First-principles data

Crystal & Symmetry & Case & Method & Remark & E$_{surf}$ [J/m2] \\
\hline
BaPd$_{3}$Ag$_{2}$(11-21) & P6/mmm, no. 191 & - & DFT-r2SCAN & - & 1.05 \\
TbCdSn2 & P4/mmm & (111) surface & DFT-r2SCAN & - & 0.59 \\
Hf$_{3}$SiO$_{8}$(100) & P-43m, no. 215 & - & DFT-r2SCAN & - & 1.65 \\
Mn3Fe9Rh & P1 & (001) surface & DFT-r2SCAN & - & 2.56 \\
YTi$_{4}$N$_{6}$(10-1) & C2/m, no. 12 & - & DFT-r2SCAN & - & 0.62 \\
MnZr$_{3}$(P$_{2}$O$_{7}$)$_{4}$(010) & P1, no. 1 & - & DFT-r2SCAN & may be polar & 0.84 \\
Zr3CuS & Cmcm & (011) surface & DFT-r2SCAN & - & 1.56 \\
CrB-type ZrSi(111) & - & - & DFT-PBEsol & - & 1.79 \\
Be8Cd8Ge16AsP31 & P1 & (10-2) surface & DFT-r2SCAN & may be polar & 0.86 \\
TiVCu(110) & P4/nmm, no. 129 & - & DFT-r2SCAN & - & 2.07 \\
Zr$_{4}$GaN$_{2}$(10-13) & P6$_{3}$/mmc, no. 194 & - & DFT-PBEsol & - & 1.95 \\
Mg$_{3}$TeO$_{6}$(0001) & R3, no. 146 & - & DFT-r2SCAN & - & 1.05 \\